hydroxylated monoclinic HfO2(-111), with 2.3 terminal OH and 2.3 bridging OH per nm², then modified (OH replaced by Br: 3.1 per nm²), recoil ejection of HfBr from the surface, kick along the outward normal to the group HfBr as a whole with ligands that it shared with its neighbours, which has 5 Hf-O, 1 Hf-Br and 1 Br-Hf bonds to the surface and whose Hf lies 2.05 Å below the highest atom, 1.31 nm² cell at 0 K; DFT (r2SCAN); pre-recoil average Bader net charge of the bromine atoms bonded to it: -0.69 e; pre-recoil average Bader net charge of the hafnium atoms bonded to it: 2.58 e; pre-recoil average Bader net charge of the oxygen atoms bonded to it: -1.30 e